r2SCAN+rVV10 with HSE06 band edges run on rhombohedral cadmium chloride (0001) contacted by cubic TiW (111) [bcc (111)] (remark: this method failed a lab check: a barrier's change between two metals on one substrate) finished: electron barrier = -0.0625 eV, hole barrier = 4.92 eV
r2SCAN+rVV10 run on NiAs-type rhodium monotelluride (10-10)/cubic beryllium sulfide (110) stack finished: shortest distance across = 3.28 Å, interface dipole = 0.0475 eV
r2SCAN+rVV10 run on P4/nmm LaOF(100) on Ia-3 Pr2O3(110) finished: work of separation = 2.21 J/m², shortest distance across = 2.31 Å, interface dipole = 0.191 eV
r2SCAN+rVV10 run on cubic xenon (110)/tetragonal copper indium sulfide (110) stack finished: work of separation = 0.139 J/m², shortest distance across = 3.37 Å, interface dipole = -0.503 eV
r²SCAN run on Ta5Ni4P4 [I4/m] finished: net magnetic moment = 0.00 μB/atom
r2SCAN+rVV10 with HSE06 band edges run on rhombohedral alumina (0001) contacted by tetragonal tungsten disilicide (101) (remark: this method failed a lab check: a barrier's change between two metals on one substrate) finished: electron barrier = 4.53 eV, hole barrier = 3.67 eV
a dielectric-dependent hybrid + spin-orbit coupling run on β-Al0.5Ga1.5O3/β-AlIn0.25Ga0.75O3 heterojunction grown on β-Ga2O3(001) (remark: this method failed a lab check: barrier for holes) finished: hole barrier from the first layer into the second = 0.150 eV
r2SCAN+rVV10 with HSE06 band edges run on tetragonal lithium hydroxide (001)/monoclinic hafnium trisulfide (001) heterojunction finished: valence offset (film less substrate) = 0.236 eV, conduction offset (film less substrate) = 4.49 eV
r2SCAN+rVV10 with HSE06 band edges run on tantalum disulfide–monolayer germanium selenide interface (remark: this method failed a lab check: a barrier's change between two contacts, against spectra) finished: electron barrier = 1.85 eV, hole barrier = 0.0233 eV
r2SCAN+rVV10 run on rhombohedral sodium yttrium sulfide (10-14)/orthorhombic Pb2OClF (010) stack finished: work of separation = 0.428 J/m², shortest distance across = 2.67 Å, interface dipole = -0.297 eV
r2SCAN+rVV10 run on P42/nmc ZrO2(001) on P42/mnm SnO2(100) finished: work of separation = 1.95 J/m², shortest distance across = 2.00 Å, interface dipole = -0.648 eV
r2SCAN+rVV10 run on C-type lutetium oxide (110)/monoclinic scandium tantalate (110) stack finished: work of separation = 2.90 J/m², shortest distance across = 1.98 Å, interface dipole = -1.57 eV
r2SCAN+rVV10 run on copper (001) deposited on rock salt-structured magnesium oxide (110) finished: spacing = 2.16 Å
r2SCAN+rVV10 run on cubic zinc selenide (110)/cubic praseodymium(III) oxide (110) stack finished: work of separation = 1.29 J/m², shortest distance across = 1.93 Å, interface dipole = 2.60 eV
r2SCAN+rVV10 run on body-centered cubic molybdenum (100)/zircon-type hafnium silicate (110) stack, lattice match 3 finished: shortest distance across = 2.07 Å, interface dipole = -0.558 eV
r²SCAN run on Zr3P [Pnma, no. 62], (301) surface finished: surface energy = 1.88 J/m2